HSE06 ΔSCF on r²SCAN+rVV10 geometries run on a-HfO2 with OH coverage of 6.7 nm⁻², C atom (bonded to 3 H and C; the lower in binding energy of 2 such) of intact adsorbed iPrOH, adsorbate coverage of 0.84 per nm² (remark: not checked against measurements; one small patch, and a learned potential made the glass) finished: core-level C 1s binding-energy shift (relative to C bonded to 3 H and C in gaseous iPrOH) = -0.99 eV
RPBE ΔSCF on r²SCAN+rVV10 geometries run on bare Mo(110) surface, C atom (bonded to N and 2 C, and to Mo of the surface; C-N 1.40 Å, C-C 1.41 to 1.45 Å, C-surface Mo 2.19 Å) of intact adsorbed benzotriazole, adsorbate coverage of 0.89 per nm² (remark: not checked against measurements) finished: core-level C 1s binding-energy shift (relative to C bonded to N and 2 C in gaseous benzotriazole, 1.38, 1.40 and 1.41 Å from its heavy neighbours, after adding the adsorbate-free surface's work function) = -1.21 eV
PBEsol ΔSCF on r²SCAN+rVV10 geometries run on Ru(0001)-p(2×2)-O (θ = 1/4, hcp sites), C atom (bonded to H and 2 C) of intact adsorbed Pt(MeCp)Me3, adsorbate coverage of 0.99 per nm² (remark: not checked against measurements; partly dissociated, with a bond stretched by over 18%) finished: core-level C 1s binding-energy shift (relative to C bonded to H, 2 C and Pt in gaseous Pt(MeCp)Me3, 1.42, 1.43 and 2.33 Å from its heavy neighbours, after adding the adsorbate-free surface's work function) = -1.44 eV
r²SCAN ΔSCF on r²SCAN+rVV10 geometries run on (0001) surface of α-quartz (SiO2) with 9.7 geminal silanol groups per nm², C atom (in C8H25N4Zr; bonded to 3 H and N; one of 8 alike) of reacted Zr(NMe2)4 (turned into C8H25N4Zr (with H from the slab, on O)), adsorbate coverage of 0.70 per nm² (remark: not checked against measurements; other products may be lower) finished: ΔE_b(C 1s) vs. gas-phase Zr[N(CH3)2]4 (C bonded to 3 H and N) = -0.13 eV, carbon 1s binding-energy shift due to initial-state effects, relative to C bonded to 3 H and N in an isolated TDMAZr molecule = 0.47 eV, final-state (screening) part of the C 1s shift (relative to C bonded to 3 H and N in gaseous Zr(NMe2)4) = -0.60 eV
r²SCAN ΔSCF on r²SCAN+rVV10 geometries run on bare TiN (100) substrate, C atom (in C2H6N; bonded to 3 H and N; one of 2 alike) of the adsorbed product of the step HfCp(NMe2)3 → Hf(C5H5)(NMe2)2* + NMe2*, adsorbate coverage of 0.86 per nm² (remark: not checked against measurements; the program warned about the relaxation's electronic state; the product may have lower forms; the hole is probably overscreened in this small cell) finished: C 1s core-level shift (CLS) referenced to C with 3 H and one N as bonded neighbors in the free CpHf(NMe2)3 molecule, corrected by adding the work function of the adsorbate-free surface = -1.81 eV, final-state (screening) part of the C 1s shift (relative to C bonded to 3 H and N in gaseous HfCp(NMe2)3, after adding the adsorbate-free surface's work function) = -1.80 eV
r²SCAN ΔSCF on r²SCAN+rVV10 geometries run on bare W(110), C atom (in C6H6N; bonded to H and 2 C, and to W of the surface; C-C 1.43 to 1.46 Å, C-surface W 2.49 Å) of the adsorbed product of the step aniline → NHPh* + H* (aniline dissociates at a bond to H), coverage 0.88 per nm² (remark: not checked against measurements; the product may have lower forms) finished: C 1s XPS chemical shift, vacuum-referenced by adding the adsorbate-free surface's work function, with respect to C bound to H and 2 C in gas-phase aniline (1.39 and 1.40 Å from its heavy neighbours) = -0.45 eV, initial-state part of the C 1s shift (relative to C bonded to H and 2 C in gaseous aniline, 1.39 and 1.40 Å from its heavy neighbours, after adding the adsorbate-free surface's work function) = 2.39 eV, final-state (screening) part of the C 1s shift (relative to C bonded to H and 2 C in gaseous aniline, 1.39 and 1.40 Å from its heavy neighbours, after adding the adsorbate-free surface's work function) = -2.84 eV
PBEsol ΔSCF on r²SCAN+rVV10 geometries run on clean amorphous InGaZnO4, C atom (bonded to H, 2 C and Pt, and to Zn of the surface) of intact adsorbed Pt(MeCp)Me3, adsorbate coverage of 0.86 per nm² (remark: not checked against measurements; one small patch, and a learned potential made the glass) finished: core-level C 1s binding-energy shift (relative to C bonded to H, 2 C and Pt in gaseous Pt(MeCp)Me3, 1.41, 1.43 and 2.33 Å from its heavy neighbours) = 0.44 eV
HSE06 ΔSCF on r²SCAN+rVV10 geometries run on 2×1-reconstructed Si(100) slab with both atoms of every dimer singly Cl-terminated, C atom (in C3H6O; bonded to 3 H and C; one of 2 alike) of reacted acetone (inserted into a surface Si-Si bond), adsorbate coverage of 0.85 per nm² (remark: not checked against measurements; other products may be lower) finished: core-level C 1s binding-energy shift (relative to C bonded to 3 H and C in gaseous acetone) = -1.39 eV